First-principles data

When the etch step (*N)2(*NH)SiF + HF(g) → (*N)2SiF2···*NH2 (HF adding across the Si-N back bond (to *NH)) on β-Si3N4(0001) with 6.0 F and 6.0 NH per nm² (1.50 nm² cell) is calculated with HSE06-D3(BJ)//r²SCAN+rVV10 with a CCSD(T) cluster correction (remark: r2SCAN+rVV10 missed its lab check on barriers), the activation energy from the adsorbed state is 1.39 eV, the transition-state energy relative to the separated reactants is 1.21 eV and the reverse activation energy is 0.87 eV.

When the reaction MoOCl4 → MoOCl3* + Cl* on bare amorphous Al2O3 surface (1.11 nm² periodic slab model) is calculated with optB88-vdW//r²SCAN+rVV10 (remark: r2SCAN+rVV10 missed its lab check on barriers; one patch of a glass that a learned potential made; the adsorbed molecule has a nearly broken bond), the activation barrier from the adsorbed state is 0.82 eV.

When the reaction MeSH → SMe* + H* (by S-H scission; MeSH = methanethiol) on amorphous HfO2 with 6.7×10¹⁴ OH/cm² (1.19 nm² periodic slab model) is calculated with r²SCAN+rVV10 (remark: this method missed its lab check on barriers; one patch of a glass that a learned potential made; other bonds change too), the activation barrier from the adsorbed state is 0.36 eV and the transition-state energy relative to the separated reactants is -0.50 eV.

When the etch step H2O2(g) → H2O (near the surface, with no covalent bond to it) + O (on the site's own Si and its neighbour Si), with the surface's Si-Si (the named bond) parted (the first reaction of H2O2 near the Si-Si dimer bond of (*Si)2(*SiH)Si(OH)) on Si(100)-(2×1) slab fully H-capped at the dimers, one H per dimer atom (in-plane supercell area: 1.18 nm2) is calculated with ωB97M-V//r²SCAN+rVV10 (remark: r2SCAN+rVV10 missed its lab check on barriers; another bond may react more easily), the activation energy from the adsorbed state is 1.19 eV, the transition-state energy relative to the separated reactants is 0.77 eV and the reverse activation energy is 6.67 eV.

We ran r²SCAN+rVV10 on the etch step (*O)2Si(OH)2 + HF(g) → (*O)SiF(OH)2 + *OH (HF breaking the Si-O back bond) on α-quartz SiO2(0001) with a geminal silanol density of 9.7 × 10^14 OH/cm² (in-plane supercell area: 1.44 nm2) (remark: this method missed its lab check on barriers) and found that its activation energy from the adsorbed state is 1.56 eV, its transition-state energy relative to the separated reactants is 0.98 eV and its reverse activation energy is 1.00 eV.

We ran r²SCAN+rVV10 on the etch step *IrF4 + *F → IrF5(g) (the Ir is an adatom, and takes F from the terrace) on F-covered Ir(111) (8.8 F atoms per nm² on the terrace) (in-plane supercell area: 1.02 nm2) (remark: not checked against measurements; its electronic state is in doubt) and found that its forward activation energy, relative to the initial state (IS) is 0.66 eV and its reverse reaction barrier with the products still adsorbed is 0.17 eV.

When the reaction CH3* + H* → CH4(g) (recombinative desorption) at two neighbouring atoms of a step's edge (Si-CH3 and Ge-H) on H-covered Si(001)-(2×1) with unrebonded SB step edges, apart from the reacting sites (4.73 nm² simulation cell) is calculated with HSE06-D3(BJ)//r²SCAN+rVV10 with a CCSD(T) cluster correction (remark: r2SCAN+rVV10 missed its lab check on barriers; a spin crossing wasn't calculated; a state with two lone dangling bonds may have a lower, spin-polarized form), the ΔE‡ is 3.00 eV.

When the reaction Mo(CO)5* + H2 → MoH(CO)5* + H* (with that H on an atom that held the fragment) on TiN(111), with a full layer of O in the places of the next N, and H on one O in three, carrying the product of Mo(CO)6 → Mo(CO)5* + CO (0.93 nm² periodic slab model) is calculated with rev-vdW-DF2//r²SCAN+rVV10 (remark: not checked against measurements; the precursor's own reaction is doubtful; the saddle may be that of another motion), the activation barrier from the adsorbed state is 0.81 eV and the transition-state energy relative to the separated reactants is 0.70 eV.

We ran rev-vdW-DF2//r²SCAN+rVV10 on the reaction [C2H3O2]* + MoCl5 → Cl* + [C2H3O2]MoCl4* at a full inhibitor layer of acetic acid (bound by AcOH → C2H3O2* + ½ H2; 7.6 per nm²) on bare Ru(0001) (1.57 nm² cell) (remark: not checked against measurements; the adsorbed precursor is ionized, so this holds only at about one per cell) and found that its activation barrier from the adsorbed state is 2.50 eV.

When the reaction MoOF4 → MoF4* + O* on clean (0001) facet of Co (0.84 nm² periodic slab model) is calculated with RPBE//r²SCAN+rVV10 (remark: r2SCAN+rVV10 missed its lab check on barriers; a higher saddle may lie on the way; a lower path may exist; a structure isn't fully relaxed; the adsorbed molecule has a nearly broken bond), the activation barrier from the adsorbed state is 0.67 eV.

We ran rev-vdW-DF2//r²SCAN+rVV10 on the reaction Zr(NMe2)4 → Zr(NMe2)3* + NMe2* (Zr(NMe2)4 = tetrakis(dimethylamido)zirconium) on bare Cu(111) (0.88 nm² cell) (remark: r2SCAN+rVV10 missed its lab check on barriers; crowded by its periodic images) and found that its activation barrier from the adsorbed state is 0.57 eV and its transition-state energy relative to the separated reactants is -0.86 eV.